Computed values

* Pt-Cu compound PtCu5 in Cm, Au-on-Cu substitution (site 5 of 5), 1 of 30 replaced: HSE substitution energy 0.2 eV
* W in Im-3m, Sn substituting for W, 1 in 54: r²SCAN (remark: doubtful) substitution energy 1.4 eV
* magnesium lead selenide (MgPb7Se8) in P-1, Sn-on-Pb substitution (site 3 of 4), 1 of 14 replaced: SevenNet-l3i5 (machine-learned potential) substitution energy 0.3 eV
* SrZrCu10 in Pmmm, Zn substituting for Cu (site 2 of 5), 1 in 20: optB88-vdW (remark: doubtful: it includes the strain energy of another functional's geometry) substitution energy -0.3 eV
* tungsten phosphide (W3P) in C2, S-on-P substitution, 1 of 8 replaced: LDA (remark: doubtful: it includes the strain energy of another functional's geometry) substitution energy 1.1 eV
* alpha-antimony telluride, Co-on-Sb substitution, 1 of 14 replaced: SevenNet-l3i5 (machine-learned potential) (remark: doubtful: it includes the strain energy of another functional's geometry) substitution energy 0.5 eV
* ZrNb2N3 in P-6m2, S substituting for N (site 1 of 3), 1 in 24: LDA (remark: doubtful: it includes the strain energy of another functional's geometry) substitution energy 3.3 eV
* TiHf4C2N3 in Immm, Cl-on-C substitution, 1 of 6 replaced: MACE-MPA-0 (machine-learned potential) substitution energy 2.3 eV
* La-Ni-Ga compound La2NiGa8 in Cmmm, Si-on-Ga substitution (site 2 of 3), 1 of 24 replaced: GGA-PBEsol substitution energy 0.3 eV
* AgNCO in P2_1/m, In-on-Ag substitution, 1 of 8 replaced: HSE (remark: doubtful: it includes the strain energy of another functional's geometry) substitution energy -0.2 eV
* silver thioarsenate (Ag3AsS4) in Pmn2_1, Br-on-S substitution (site 1 of 3), 1 of 16 replaced: GGA-PBEsol substitution energy -0.1 eV
* La-Ir-Sn compound La5Ir2Sn in Fmmm, Bi-on-Sn substitution, 1 of 4 replaced: r2SCAN+SOC substitution energy -0.4 eV